r²SCAN-D4//ωB97X-D3(BJ) gives gaseous GeHF3 (name: trifluorogermane) (remark: this method's mean absolute error is over its lab check's limit) a vertical ionization energy of 13.53 eV.

B2GP-PLYP-D3(BJ)//ωB97X-D3(BJ) predicts that gaseous SiH2Et2 (name: diethylsilane) (remark: not checked against measurements) has a vertical ionization energy of 10.19 eV and an adiabatic ionization energy of 9.25 eV.